Task: estimate the HSE06 ΔSCF result for an O atom (bonded to 3 Al at 1.76 to 2.04 Å; 2.1 Å from the defect's centre; 3.1 Å into the amorphous Al2O3 from the interface at the Ga face (0001) of Al0.25Ga0.75N) at an O vacancy (charge +2; 3.6 Å into the amorphous Al2O3 from the interface at the Ga face (0001) of Al0.25Ga0.75N) in a stack of Al2O3/Al0.25Ga0.75N(0001) (remark: atoms' shifts narrowly missed their lab check; one small model of the interface; the glass has partly ordered; includes a wider rearrangement of the stack).
Answer: O 1s core-level shift with respect to the mean binding energy in the interior of a-Al2O3 without the defect 0.45 eV